DFT-PBEsol run on MgHg5S2Te4 [P3m1] (remark: without LO-TO splitting) finished: highest optical phonon frequency at Γ = 270 cm-1
DFT-r2SCAN run on Co2HfSi2 [I4/mmm], +2% biaxial strain in the (110) plane (remark: without LO-TO splitting) finished: highest optical phonon frequency at Γ = 498 cm-1
DFT-HSE06 run on PbMg2ZnSe4 [Pm] (remark: without LO-TO splitting) finished: highest optical phonon frequency at Γ = 288 cm-1
PET-OMat-S (machine-learned potential) run on Co7Al2 [P-3m1] (remark: without LO-TO splitting) finished: highest optical phonon frequency at Γ = 351 cm-1
MACE-MPA-0 (machine-learned potential) run on ordered Hf0.75Ti0.25Ir [Imm2] (remark: without LO-TO splitting) finished: highest optical phonon frequency at Γ = 225 cm-1
DFT-r2SCAN run on Cs3Ag2Cl2Br3 [I4/mmm], +1% uniaxial strain along [110] (remark: without LO-TO splitting) finished: highest optical phonon frequency at Γ = 194 cm-1
DFT-PBEsol run on L12 Pt3Sn, +1% biaxial strain in the (001) plane (remark: without LO-TO splitting) finished: highest optical phonon frequency at Γ = 176 cm-1
DFT-PBEsol run on ScHfW4 [F-43m] (remark: without LO-TO splitting) finished: highest optical phonon frequency at Γ = 266 cm-1
bond-order (force field) run on Cd2SeTe [I-42d], at 1 GPa (remark: without LO-TO splitting) finished: highest optical phonon frequency at Γ = 229 cm-1
DFT-PBEsol run on Ba3As2O8 [R-3m], on the lattice of Ba3Ta2O8 (remark: without LO-TO splitting) finished: highest optical phonon frequency at Γ = 796 cm-1
PET-MAD-S 1.6 (machine-learned potential) run on ordered Ga0.5Al0.5As0.25Sb0.75 [P3m1], +2% biaxial strain in the (11-20) plane, other dimensions held (remark: without LO-TO splitting) finished: highest optical phonon frequency at Γ = 315 cm-1
DFT-HSE06 run on MgTiCu4 [F-43m] (remark: without LO-TO splitting) finished: highest optical phonon frequency at Γ = 324 cm-1